According to optB88-vdW, hexagonal CaSiN2 (calcium silicon nitride) (P-6m2) has a density of states within about 0.2 eV of the Fermi energy of 0.791 states/eV per atom and an average electron speed at the Fermi level of 3.016 10⁵ m/s.